With ωB97X-D3(BJ), we obtain for gaseous Pd(NH2)(hfac) (name: amido(hexafluoroacetylacetonato)palladium) a Pd–N interatomic distance of 1.890 Å, a distance from the Pd centre to the nearest ligand O atom of 2.007 Å, a max. central atom-ligand distance d(Pd-O) of 2.064 Å, a smallest nitrogen–palladium–oxygen angle of 99 °, a largest N–Pd–O bond angle of 168 ° and a bond angle ∠(O–Pd–O) of 92 °.